Calculated properties

Crystal, System, Functional, Remark, Result
"slab model of the tetragonal HfO2 (001) surface (P42/nmc, free-standing, 7 cation layers)", "indexed on a 3.6 × 3.6 × 5.2 Å cell, bare", LDA on r2SCAN+rVV10 geometries, not checked against measurements, surface energy (mean of both faces) 1.75 J/m²; energy relative to the bulk monoclinic (P21/c) phase 510.8 meV per cation; energy of the crystal that it was cut from relative to the bulk monoclinic (P21/c) phase 114.6 meV per cation; magnitude of the difference between its faces' vacuum levels 0.01 eV
"slab model of the tetragonal ZrO2 (001) surface (P42/nmc, free-standing, 6 cation layers)", "indexed on a 3.6 × 3.6 × 5.2 Å cell, with 1 × (O replaced by NH) on each face per 26 Å² cell", r2SCAN on r2SCAN+rVV10 geometries, not checked against measurements, "surface energy (mean of both faces, relative to the crystal and free NH3 and H2O at 0 K) 2.08 J/m²; energy relative to the bulk monoclinic (P21/c) phase and free NH3 and H2O at 0 K 638.9 meV per cation; energy of the crystal that it was cut from relative to the bulk monoclinic (P21/c) phase 79.8 meV per cation; energy change from the bare film (per O replaced by NH, taking up NH3 and giving off H2O, negative if favorable) 1.121 eV"
a free-standing (011) film of 6 cation layers cut from polar orthorhombic (Pca21) Hf0.5Zr0.5O2, "polar axis c, Hf and Zr in alternate planes, with 1 × (F⁻ added on the positive face and O replaced by F on the negative face) per 37 Å² cell", r2SCAN+rVV10, not checked against measurements, "surface energy (mean of both faces, relative to the crystal and free HF and H2O at 0 K) 1.20 J/m²; energy relative to the bulk monoclinic (P21/c) phase and free HF and H2O at 0 K 507.8 meV per cation; energy of the crystal that it was cut from relative to the bulk monoclinic (P21/c) phase 38.7 meV per cation; energy change from the bare film (per pair of charges put on the faces, taking up HF and giving off H2O, negative if favorable) -4.252 eV; vacuum level at the polarization's positive face minus that at its negative face 1.89 eV; change in ionisation energy from the bare film (from the bulk band edge, mean of both faces) 0.70 eV"
a free-standing (101) film of 7 cation layers cut from rutile (P42/mnm) GeO2, bare, PBEsol on r2SCAN+rVV10 geometries, not checked against measurements, surface energy (mean of both faces) 1.61 J/m²; energy relative to the bulk rutile (P42/mnm) phase 332.1 meV per cation; magnitude of the difference between its faces' vacuum levels 0.00 eV